1. Y3MnAl3Pb2 in P-62m: LDA magnetic moment 0.17 μB/atom
2. CoPd2 in Immm, all spins aligned parallel: PBEsol magnetic moment 0.87 μB/atom
3. MgRhCo2C in P4/mmm: LDA (remark: doubtful: the smearing may have much effect on the result) magnetic moment 0.08 μB/atom
4. L12 Fe3Pt in Pm-3m, two-up, one-down spin sequence: WC magnetic moment 0.86 μB/atom [experimental value: Fe3Pt (Cu3Au (L1_2) type, ordered, Pm-3m): saturation moment per atom = 2.2 μB (extrapolated to 0 K, magnetization)]
5. Co2HfZr2S8 in C2/m, in the Mn2HfZr2S8 lattice: HSE03 magnetic moment 0.15 μB/atom
6. AmCl2 in P21/c: EV93 magnetic moment 2.33 μB/atom
7. Hf3VS8 in R-3m: MN15-L (remark: doubtful) magnetic moment 0.08 μB/atom
8. Ru2CoAl2 in I4/mmm: PBEsol magnetic moment 0.54 μB/atom